Within r²SCAN, Cd2Mg2SeS3(11-20) surface (R3m) is found to have a surface energy per unit area of 0.50 J m-2.
LiMgTa2HO4 (P-6c2) was studied in r²SCAN, where its magnetic moment equals 0.00 μ_B/atom.
Within PBE0, AlYF6 (Fm-3m) is found to have a computed smallest valence-to-conduction band separation at the same k-point of 10.34 eV, a volumetric mass density of 3.04 g/cm^3 and a ΔE vs. competing phases of -5 meV per atom.
Within r²SCAN, Sc3AsSe3 (Pm-3m) (temperature: 300) is found to have a Γ_4ph/Γ_total of heat-carrying phonons at 300 K (r2SCAN, BTE) of 12.1 % and a κ-weighted median phonon MFP (r2SCAN, BTE, 300 K) of 26.1 nm.
ZnAl3GeN5 (P2221) was studied in r²SCAN, where its bulk modulus B equals 202 GPa.
Cu3Nb4ZrSc (P4/nmm) was studied in r²SCAN, where its magnetic moment equals 0.00 μ_B/atom.
Within a learned potential, harmonic, on a structure that the potential relaxed and DFT didn't, Ga5PdYGe (P4mm) (element: Y) is found to have a MLIP-predicted lowest ω_opt(Γ) (< 0 if imaginary) of -25 cm⁻¹, a highest zone-centre mode wavenumber from an ML force field neglecting LO/TO splitting of 282 cm⁻¹, a lowest cell-doubling zone-boundary phonon frequency (MLIP, imaginary modes shown as negative) of -14 cm⁻¹, a most negative phonon frequency (MLIP, 0 if no imaginary modes) of -25 cm⁻¹ and a maximum phonon frequency (machine-learning potential) of 287 cm⁻¹.
GeSiSb (R-3m) was studied in r2SCAN+D4, where its heat of formation equals 0.09 eV per atom.
AgVO3 (silver metavanadate) (Pm) was studied in r2SCAN+U, where its magnetic moment equals 0.00 μ_B/atom.
Within r2SCAN, harmonic, Sc7HfIr16Al8 (Fm-3m) is found to have a lowest optical phonon frequency ω_opt(Γ) in r2SCAN (< 0 if imaginary) of 95 cm⁻¹, a r2SCAN maximum zone-center phonon frequency without the nonanalytic correction of 389 cm⁻¹, a lowest phonon frequency at cell-doubling wave vectors from r2SCAN (negative values denote imaginary modes) of 60 cm⁻¹, a frequency of the most unstable phonon mode from r2SCAN (negative, or 0 if all modes are stable) of 0 cm⁻¹, a max. phonon freq. (r2SCAN) of 389 cm⁻¹ and an avg. phonon freq. (DFT, r2SCAN) of 204 cm⁻¹.
SnRaSeS2 (Pnma) was studied in HSE06+D3, where its volume per atom equals 25.4 Å³ per atom.
LiNa2K3P18 (P1) (temperature: 300) was studied in Boltzmann equation in PET-MAD, on a structure that the potential relaxed and DFT didn't, where its average κ_L at 300 K (MLIP, BTE) equals 0.28 W m⁻¹ K⁻¹, its maximum directional lattice thermal conductivity κ_lat at T = 300 K (BTE with MLIP force constants) equals 0.31 W m⁻¹ K⁻¹, its lattice thermal conductivity along the least conductive direction at 300 K (BTE, machine-learned potential) equals 0.25 W m⁻¹ K⁻¹, its MLIP-based Boltzmann-transport lattice thermal conductivity anisotropy (highest/lowest direction) at 300 K equals 1.27, its isotopically pure mean κ_L at 300 K (MLIP, BTE) equals 0.28 W m⁻¹ K⁻¹ and its mean frequency-normalised phonon linewidth at 300 K from MLIP-based Boltzmann transport equals 7.35 %.
Zn2PtHf (Fm-3m) was studied in r²SCAN, where its magnetic moment equals 0.00 μ_B/atom.
rutile-type nickel fluoride was studied in r2SCAN+U, where its volumetric mass density equals 4.81 g/cm^3 and its ΔE vs. competing phases equals -665 meV per atom. As measured, it has a density of 4.7 g/cm³ (tetragonal).
AlCaSi (Pnma) was studied in r²SCAN, where its bulk modulus B equals 53 GPa.
Within r2SCAN+rVV10, MgLiSb (P4/nmm) is found to have a bulk modulus B of 30 GPa.
Within r²SCAN, Be2ZnTe3 (Cc) is found to have a heat of formation of -0.49 eV per atom.
The (01-16) surface of BiSbTe4 (P3m1) was studied in r²SCAN, where its surface energy per unit area equals 0.27 J m-2.
Within Boltzmann equation in PET-OMat, on a structure that the potential relaxed and DFT didn't, InCdSeI (R3m) (temperature: 300) is found to have a mean frequency-normalised phonon linewidth at 300 K from MLIP-based Boltzmann transport of 9.90 %.
C2H4B7N7 (Pm) was studied in r²SCAN, where its electronic contribution to the dielectric constant from r2SCAN equals 3.48.
Sc2O (Pn-3m) was studied in r2SCAN+rVV10, where its bulk modulus B equals 99 GPa.
Within r2SCAN+U, Be3FeO4 (P-43m) is found to have a magnetic moment of 0.00 μ_B/atom.
Within r²SCAN, ordered Ga0.5Al0.5P (P-4m2) is found to have a magnetic moment of 0.00 μ_B/atom.
SrCs3SiS4I (C2/c) was studied in r²SCAN, where its volume per atom equals 35.7 Å³ per atom.